Calculated properties

- NbN (niobium nitride) [Fm-3m, #225], under uniaxial tension along [211], all other stress components relaxed: DFT-r2SCAN (remark: in r2SCAN the structure is unstable, or nearly so, even before it's strained) distance between the Nb-N neighbours that the load stretches most (at 26.2% tensile strain) 2.556 Å, distance between the Nb-N neighbours that the load stretches most (at 27.5% tensile strain) 2.593 Å